| compound | space group | case | functional | theoretical band gap [eV] |
|---|---|---|---|---|
| CaRhFeAsP | C2, No. 5 | - | MS1 | 0.00 |
| BiSbSSe2 | P2/m | - | HSE06+D3(BJ) | 0.24 |
| Au2Cu8Si | C2/m, No. 12 | - | r2SCAN+SOC | 0.00 |
| Rh2Pd | P-3m1, No. 164 | (0001) face, 13.2 Å thick | HSE06 | 0.00 |
| Ag5BiTe6 | C2/m, No. 12 | (010) face, 12.4 Å thick | r2SCAN | 0.00 |
| LaAuZn2Si | Imm2 | - | BEEF-vdW | 0.00 |
| Ca2Pd2Au3 | C2/m, No. 12 | (001) face, 6.4 Å thick | r2SCAN+SOC | 0.00 |
| BaMnP2Se8 | P-3, No. 147 | (10-10) face, 10.5 Å thick | r2SCAN+rVV10 | 0.33 |